{"formula": "bare α-quartz SiO2(0001), closed by siloxane bridges", "case": "one impact of a neutral 25 eV Ar atom, incident at 90° to the surface plane, undeflected path 1.66 and 1.59 Å from O atoms at the top and 0.2 Å below it, respectively, target temperature 0 K, depth increasing inward from the highest host atom", "xc": "r2SCAN molecular dynamics", "remark": "one trajectory, not a mean", "projectile kinetic energy at 35.6 fs [eV]": 10.89, "projectile kinetic energy at 44.5 fs [eV]": 11.26, "projectile kinetic energy at 91 fs [eV]": 2.77, "projectile kinetic energy at 222.3 fs [eV]": 0.02, "projectile kinetic energy at 348.3 fs [eV]": 0.02, "projectile kinetic energy at 516.3 fs [eV]": 0.04}
{"formula": "amorphous Si3N4 bearing fluorine and NH in a rearranged geometry", "case": "one impact of a neutral 25 eV H atom, normal incidence, impact parameter 1.77 Å to H (0.7 Å above the top) and 1.30 Å to N (at the top), slab at 0 K, depths below the host's highest atom, negative above it", "xc": "r2SCAN molecular dynamics", "remark": "the total energy wasn't well conserved; one trajectory, not a mean; a learned potential made the glass", "projectile kinetic energy at 0.1 fs [eV]": 25.02, "projectile kinetic energy at 1 fs [eV]": 25.01, "projectile kinetic energy at 2 fs [eV]": 24.94, "projectile kinetic energy at 2.9 fs [eV]": 24.52, "projectile kinetic energy at 3.8 fs [eV]": 23.45, "projectile kinetic energy at 4.8 fs [eV]": 20.42}
{"formula": "F-modified Si(100) (13.5 F nm⁻² added to the bare p(2×2) buckled-dimer reconstruction)", "case": "one impact of a neutral 25 eV H atom, projectile launched perpendicular to the surface, aimed to miss fluorine at height 1.0 Å by 0.72 Å and silicon at depth 0.2 Å by 1.81 Å, 0 K substrate, negative depths lie above the highest host atom", "xc": "r2SCAN molecular dynamics", "remark": "one trajectory, not a mean", "projectile kinetic energy at 0.1 fs [eV]": 25.01, "projectile kinetic energy at 1 fs [eV]": 24.98, "projectile kinetic energy at 2 fs [eV]": 24.66, "projectile kinetic energy at 2.9 fs [eV]": 23.70, "projectile kinetic energy at 3.8 fs [eV]": 22.31, "projectile kinetic energy at 4.8 fs [eV]": 23.58}
{"formula": "fluorinated m-HfO2(-111) (18.3 F/nm²)", "case": "one impact of a neutral 25 eV Ar atom, incident along the normal, on a line that passes 1.88 Å from F 1.8 Å above the top and 1.18 Å from F 1.2 Å above the top, slab at 0 K, at the moment of the greatest force on the projectile", "xc": "r2SCAN molecular dynamics", "remark": "the total energy wasn't well conserved; one trajectory, not a mean", "kinetic energy carried by the projectile [eV]": 15.34}